{"compound": "CdHg2S2Se", "space_group": "Cmc2_1", "method": "Stillinger-Weber (force field)", "atomic volume [Å³ per atom]": 26.0}